Simulation summary

Compound & Space group & Theory & Remark & ΔE$_{mix}$ vs. Fm$\bar{3}$m Al and Fm$\bar{3}$m In [meV/atom] \\
\hline
AlIn & P4/mmm & revPBE & doubtful: the cell and its end members may not have kept one structure & 195.4 \\